According to PBEsol ΔSCF on r2SCAN+rVV10 geometries, a Br atom (in Br3Si; bonded to Si, and to Hf of the surface; one of 2 alike) of reacted SiBr4 (split into Br3Si (on Hf and O) and Br (on Hf)) on bare monoclinic HfO2(-111) (coverage 0.76 per nm²) (remark: its lab check passed, but had no case like this; other products may be lower) has a Br 3d5/2 core-level binding energy (CLBE, from the surface's pre-adsorption vacuum level, aligned to one measured peak) of 75.84 eV.